| formula | space group | functional | result |
|---|---|---|---|
| Ni2IrS4 | Imma | r2SCAN | magnetisation 0.053 T; spin polarisation at Fermi level 2 % |
| thallium iron oxide Tl₂Fe₂O₇ | R3̄m | r2SCAN+U | magnetisation 0.74 T; spin polarisation at Fermi level 93 % |
| potassium lithium manganese bromide KLiMnBr₆ | P312 | r2SCAN+U+rVV10 | magnetisation 0.13 T |
| Fe₂CoSn intermetallic | F4̄3m | r2SCAN | magnetisation 1.39 T; spin polarisation at Fermi level -62 % |
| gold rhenium chloride Au₂ReCl₈ | P1̄ | r2SCAN+rVV10 | magnetisation 0.060 T; spin polarisation at Fermi level 7 % |
| WCo₃Ni₄ intermetallic | I4/mmm | r2SCAN | magnetisation 0.85 T; spin polarisation at Fermi level -48 % |
| rubidium sodium plutonium bromide RbNaPuBr₆ | P3̄1c | r2SCAN+U | magnetisation 0.13 T |
| barium yttrium oxide Ba₂YO₄ | I4/mmm | r2SCAN | magnetisation 0.091 T; spin polarisation at Fermi level -100 % |
| Sr₆As₂PTe | P2₁/c | r2SCAN+rVV10 | magnetisation 0.031 T; spin polarisation at Fermi level 83 % |
| Mn₉(PO₄)₈ | P1̄ | r2SCAN+U | magnetisation 0.055 T |
| Ti₃Au₄Al intermetallic | I4/mmm | r2SCAN | magnetisation 0.19 T; spin polarisation at Fermi level 15 % |
| ytterbium iridium germanide Yb₃Ir₄Ge₁₃ | Pm3̄n | r2SCAN | magnetisation 0.013 T; spin polarisation at Fermi level -23 % |
| CuCo2O4 | I41/amd | r2SCAN+U | magnetisation 0.18 T |
| vanadium antimonide V₃Sb₂ | C2/m | r2SCAN | magnetisation 0.24 T; spin polarisation at Fermi level -2 % |
| cesium strontium plutonium chloride Cs₃SrPu₂Cl₉ | P3̄m1 | r2SCAN+rVV10 | magnetisation 0.27 T; spin polarisation at Fermi level 94 % |
| cerium ruthenium hydride CeRuH₅ | Immm | r2SCAN | magnetisation 0.015 T; spin polarisation at Fermi level -1 % |